Calculated properties

When CsKSe (F-43m) (on the lattice of CsKS) is calculated with HSE06+BSE, the lowest direct exciton binding energy is 0.700 eV, the lowest optically allowed excitonic transition energy is 2.884 eV and the BSE refractive index at 589 nm is 2.234.

We ran HSE06+BSE on AsNO (Cc) (on the lattice of PNO) and found that its lowest direct exciton binding energy is 0.712 eV, its lowest optically allowed excitonic transition energy is 4.621 eV and its BSE refractive index at 589 nm is 2.095.